First-principles data

Calculations on a tetragonal ZnIr$_3$Fe$_2$(101) slab (P4/mmm, tetragonal) (d$_{slab}$ = 5.2 Å) with DFT-PBEsol yield a magnetic moment of 1.0 Bohr magnetons per atom.
Calculations on trigonal Mn$_2$PbCl$_6$ (P-31m, trigonal) with HISS yield a magnetic moment of 1.1 Bohr magnetons per atom.